First-principles data

formula & symmetry & experimental value & theory & result \\
\hline
SrTi2O2 & R-3m, rhombohedral & - & DFT-r2SCAN & ΔHf -2.16 eV atom⁻¹ \\
lithium aluminum hexafluoride (Li3AlF6) & C2/m, monoclinic & - & DFT-r2SCAN & calculated density 2.83 g/cm3; signed distance to the hull of all other phases (positive above) 48 meV/atom; E_coh 4.79 eV atom⁻¹ \\
MgBeZnAs2 & P3m1 & - & r2SCAN+rVV10 & calculated density 4.74 g/cm3; signed distance to the hull of all other phases (positive above) 50 meV/atom; E_coh 3.09 eV atom⁻¹ \\
Ti5Rh6Sn6 & R-3m, rhombohedral & - & DFT-r2SCAN & net spin moment 0.00 μ_B/atom \\
Tl2ZrS3 & P21/m, monoclinic & - & r2SCAN+rVV10 & ΔHf -1.18 eV atom⁻¹ \\
NaLuO2 & C2/c, monoclinic & - & DFT-r2SCAN & ΔHf -3.06 eV atom⁻¹ \\
BaMnO2 & Pna21, orthorhombic & - & r2SCAN+U & net spin moment 0.00 μ_B/atom \\
NaY2NbO6 & R3, rhombohedral & - & r2SCANh & ΔHf -3.30 eV atom⁻¹ \\
Sc5Rh & Cmcm, orthorhombic & - & DFT-PBE & net spin moment 0.00 μ_B/atom \\
RbPdCrF6 & F-43m, cubic & - & r2SCAN+U & net spin moment 0.56 μ_B/atom \\
Ag2CdHfTe4 & P-42m & - & r2SCAN+rVV10 & mean atomic volume 33.6 Å³/atom \\
ZnAl2S4 & I-4 & - & DFT-r2SCAN & ion-clamped dielectric constant (r²SCAN) 4.74 \\
LiInMo3O8 & P3m1, trigonal & - & r2SCAN+U & calculated density 6.23 g/cm3; signed distance to the hull of all other phases (positive above) 72 meV/atom \\
EuPdGa & Pnma & - & DFT-PBE & largest site-resolved magnetic moment 6.67 μ_B; Js 0.00 T; unsigned degree of spin polarisation at EF 0.0 %; energy gain of the FM state over the most stable alternative spin configuration -3 meV per magnetic atom \\
Na2CrO3 & Cmc21, orthorhombic & - & DFT-r2SCAN & transport spin polarization for the optimal current direction 0.0 %; largest altermagnetic splitting between spin-up and spin-down bands 0.00 eV; mean altermagnetic spin-splitting energy ⟨ΔE⟩ 0.000 eV; altermagnetic (AM) stabilisation energy ΔE = min(E_non-AM) − min(EAM) -55.8 meV per magnetic atom \\
Li2HgCl4 & I-42m, tetragonal & - & HSEsol & net spin moment 0.00 μ_B/atom \\
K3TaMn2As4 & Cm & - & r2SCAN+rVV10 & mean atomic volume 27.0 Å³/atom \\
CsNaSn2 & Pbca, orthorhombic & - & DFT-HSE06 & calculated VBM–CBM gap 1.29 eV \\
cobaltous chromate (CoCrO4) & I-4, tetragonal & CoCrO4 (phase not stated): density 4 g/cm³ (298 K) & r2SCAN+U & calculated density 2.42 g/cm3 \\
CaLu4ON4 & P4/nmm, tetragonal & - & DFT-r2SCAN & ΔHf -2.29 eV atom⁻¹ \\
Mg2Al2SbN5 & Pna21, orthorhombic & - & r2SCAN+rVV10 & ΔHf -1.00 eV atom⁻¹ \\
Al2B2P2O11 & C2, monoclinic & - & evGW0 from PBE & minimum direct band gap (evGW0) 9.82 eV \\
elpasolite Cs2NaBiF6 & Fm-3m & - & DD-r2SCANH with spin-orbit coupling & calculated VBM–CBM gap 7.55 eV \\
U2W3Si4 & P21/c, monoclinic & - & DFT-PBE & calculated density 12.57 g/cm3; signed distance to the hull of all other phases (positive above) -35 meV/atom; E_coh 6.53 eV atom⁻¹; total density of states (TDOS) at EF 1.27 per eV per atom \\